crystal  space group  case  theory  remark  result  measured
VMoS2Te2  Cm  -  PBEsol+DMFT  -  maximum long-time d-shell magnetic moment in the paramagnetic phase 0.675 μ_B; instantaneous d-shell moment (maximum over sites) 1.934 μ_B; m*/m_band 1.631  -
InNbO3  R-3, no. 148  nanosheet, 1-layer slab  HSE12  -  electron affinity 2.76 eV  -
Rh5V4 (100)  I4/mmm, no. 139  8.0 Å thick film  PBEsol  -  density of electronic states g(E) within roughly 0.2 eV on either side of the Fermi level 1.261 states/eV per atom  -
CrMoW (100)  P4/nmm, no. 129  4.6 Å thick film  HSE06  doubtful: it includes the strain energy of another functional's geometry  γ_surf 3.95 J m-2  -
CaSe4Y2 (110)  Imma, no. 74  5.8 Å thick film  HSE06  -  ionization potential (IP) 5.95 eV  -
RbMgCrF6  P312  (11-20) surface, 5.2 Å film  r2SCAN+rVV10  -  electron affinity 4.23 eV  -
NpPd2Si2 (100)  I4/mmm, no. 139  4.0 Å thick film  PBEsol  not the ground state  γ_surf 1.75 J m-2  -
CsCl-type RuSi  -  W_Si defect, substitution level 1/16  PBEsol  -  substitution energy E_sub 3.16 eV  -
Pd2InSb  P-6m2  Si substituting for Sb, 1 in 8  HSE06  -  density of electronic states g(E) within roughly 0.4 eV on either side of the Fermi level 0.402 states/eV per atom  -
Al7CdCo2Cu4Ru2  I4mm, no. 107  far configuration  OFR2  -  density of electronic states g(E) within roughly 0.4 eV on either side of the Fermi level 0.328 states/eV per atom  -
O2Zr (110)  C2/m, no. 12  9.0 Å thick film  HSE06  -  theoretical bandgap energy 5.78 eV  bulk O2Zr (phase not stated): band gap 5.8 eV
LaNiSc2  P4/mmm, no. 123  Mn_Ni defect, substitution level 1/8  AM05  doubtful: it includes the strain energy of another functional's geometry  substitution energy E_sub 1.19 eV  -